First-principles data

Pm-3m Mg3NF3(100) on P-3m1 MgI2(0001) | r2SCAN+rVV10 with HSE06 band edges | ΔE$_{v}$ (Mg$_{3}$NF$_{3}$ relative to MgI$_{2}$) 1.35 eV | ΔE$_{c}$ (Mg$_{3}$NF$_{3}$ relative to MgI$_{2}$) 2.70 eV
film of monoclinic As$_{2}$Te$_{3}$ (001) on orthorhombic K$_{2}$Se$_{3}$ (100) | r2SCAN+rVV10 with HSE06 band edges | ΔE$_{v}$ (As$_{2}$Te$_{3}$ relative to K$_{2}$Se$_{3}$) 0.942 eV | ΔE$_{c}$ (As$_{2}$Te$_{3}$ relative to K$_{2}$Se$_{3}$) 0.124 eV
Pnma LaYO3(100) on P4/nmm PbBrF(001) | r2SCAN+rVV10 with HSE06 band edges | ΔE$_{v}$ (LaYO$_{3}$ relative to PbBrF) -0.410 eV | ΔE$_{c}$ (LaYO$_{3}$ relative to PbBrF) 2.68 eV
I-42d AgAlS2(101) on F-43m AlSb(110) | r2SCAN+rVV10 with HSE06 band edges | ΔE$_{v}$ (AgAlS$_{2}$ relative to AlSb) -1.43 eV | ΔE$_{c}$ (AgAlS$_{2}$ relative to AlSb) 0.207 eV
film of tetragonal GeO$_{2}$ (110) on orthorhombic Ba$_{2}$ZnSb$_{2}$ (110) | r2SCAN+rVV10 with HSE06 band edges | ΔE$_{v}$ (GeO$_{2}$ relative to Ba$_{2}$ZnSb$_{2}$) -3.10 eV | ΔE$_{c}$ (GeO$_{2}$ relative to Ba$_{2}$ZnSb$_{2}$) 0.0360 eV
film of monoclinic HfO$_{2}$ (10-1) on orthorhombic ScAlN$_{2}$ (010) [wurtzite (10-10)], coincidence cell 2 | r2SCAN+rVV10 with HSE06 band edges | ΔE$_{v}$ (HfO$_{2}$ relative to ScAlN$_{2}$) -1.42 eV | ΔE$_{c}$ (HfO$_{2}$ relative to ScAlN$_{2}$) 0.0396 eV
Pa-3 PtP2(100) on Fm-3m LiF(100) | r2SCAN+rVV10 with HSE06 band edges | ΔE$_{v}$ (PtP$_{2}$ relative to LiF) 3.55 eV | ΔE$_{c}$ (PtP$_{2}$ relative to LiF) -6.54 eV
R-3m TlErS2(0001) on Amm2 BaTiO3(100) | r2SCAN+rVV10 with HSE06 band edges (remark: 4f levels left out) | ΔE$_{v}$ (TlErS$_{2}$ relative to BaTiO$_{3}$) 3.08 eV | ΔE$_{c}$ (TlErS$_{2}$ relative to BaTiO$_{3}$) 1.38 eV
film of hexagonal Si$_{3}$N$_{4}$ (0001) on cubic GaP (111)B | r2SCAN+rVV10 with HSE06 band edges | ΔE$_{v}$ (Si$_{3}$N$_{4}$ relative to GaP) -1.08 eV | ΔE$_{c}$ (Si$_{3}$N$_{4}$ relative to GaP) 2.50 eV
film of cubic LiBr (110) on tetragonal SnO$_{2}$ (110) | r2SCAN+rVV10 with HSE06 band edges | ΔE$_{v}$ (LiBr relative to SnO$_{2}$) 0.784 eV | ΔE$_{c}$ (LiBr relative to SnO$_{2}$) 4.06 eV
film of tetragonal HfSiO$_{4}$ (110) on TiO$_{2}$ (100) (P4$_{2}$/mnm), coincidence cell 2 | r2SCAN+rVV10 with HSE06 band edges | ΔE$_{v}$ (HfSiO$_{4}$ relative to TiO$_{2}$) -0.808 eV | ΔE$_{c}$ (HfSiO$_{4}$ relative to TiO$_{2}$) 3.11 eV
Pnma GeS(100) on R-3m CdCN2(01-12), fit 2 | r2SCAN+rVV10 with HSE06 band edges | ΔE$_{v}$ (GeS relative to CdCN$_{2}$) 0.670 eV | ΔE$_{c}$ (GeS relative to CdCN$_{2}$) -1.24 eV